DFT results

At the MACE-MPA-0 (machine-learned potential) level, Ti2Pt2NiCuAl2 (P-4m2) shows a frequency of the lowest Γ-point optical mode (negative values denote imaginary frequencies) of -53.98 cm^-1.
According to DFT-r2SCAN, WC-type zirconium monotelluride (ε_biax = +1.6% in the (10-10) plane) has a frequency of the lowest Γ-point optical mode (negative values denote imaginary frequencies) of 185.4 cm^-1.